Computed values

Q: What does DFT-PBEsol give for NbPSe (space group Immm, no. 71)?
A: The crystallographic density Dx is 6.60 g/cm3, the E_compound − E_competing phases is 27 meV atom⁻¹ and the total DOS at the Fermi energy is 0.44 per eV per atom.